Computed values

## O vacancy with 2 added H atoms near the amorphous SiO₂/amorphous InGaZnO₄ interface, 6.3 Å into the amorphous InGaZnO4 from interface 2
r2SCAN results
remark: one site in one model; an unsure charge correction; a lower structure may be missing; the passivant doesn't stay bonded at the defect; includes a wider rearrangement of the stack; its depth differs with its charge; not checked against measurements
E_b (positive = bound) vs. 2 isolated interstitial H atoms 6.0 Å into a-InGaZnO₄, E_F at the VBM of a-InGaZnO₄: -0.27 eV
binding energy relative to 2 separated H interstitials 6.0 Å deep in amorphous InGaZnO₄ (positive for binding), with the Fermi level at the a-InGaZnO₄ midgap: -0.27 eV
energy gained by binding 2 separate interstitial H atoms from 6.0 Å into a-InGaZnO₄ (positive if bound), E_F at the bottom of the a-InGaZnO₄ conduction band: -0.27 eV